First-principles data

| Crystal | Symmetry | System | Theory | Remark | Result | measured |
|---|---|---|---|---|---|---|
| zinc tungsten oxide ZnWO₄ | - | (001)-oriented slab, approximately 8 Å in thickness, {101}-oriented in the parent tetragonal frame, selenium in place of the outermost oxygen | GAM | doubtful: the gap is so narrow that the bands may be crossed or inverted | theoretical band gap 0.11 eV | - |
| magnesium copper tin selenide MgCu₂SnSe₄ | Pmn2₁ | - | r2SCAN+rVV10 | - | volume 23.7 Å³ per atom | - |
| zinc telluride ZnTe | Pmmn | - | HSE06 hybrid DFT | - | theoretical widest gap near the Fermi level 2.225 eV; theoretical gap between filled and empty levels 2.225 eV | ZnTe (F-43m): band gap = 2.26 eV (298 K) |
| potassium actinium lanthanum sulfide K₂AcLaS₄ | P2/m | neutral Cu interstitial (Cuᵢ), 32-atom host supercell | r2SCAN meta-GGA | - | largest shift of a host atom 0.297 Å | - |
| Cu2SiSSe2 | Cmc21 | (100) surface, 17.0 Å film | MS-PBEl | doubtful: it includes the strain energy of another functional's geometry | surface energy 0.01 J/m² | - |
| MoIr₂Co intermetallic | Amm2 | neutral Co vacancy defect (Vac_Co), 32-atom supercell, elemental reference states | HSE06 hybrid DFT | doubtful: it includes the strain energy of another functional's geometry | formation energy 2.19 eV | - |
| YMn₂PN | Cmcm | La on the Y site (La_Y), 1 out of 6 | DFT (PBEsol) | doubtful | substitution energy 0.72 eV | - |
| calcium platinum boride CaPt₃B | P6̄m2 | C on the B site (C_B), 1 out of 6 | r2SCAN meta-GGA | - | lattice constant a 5.463 Å; lattice constant c 2.988 Å; mean distance from the doped site to its 6 nearest neighbours 2.157 Å; change in volume per atom -0.250 % | - |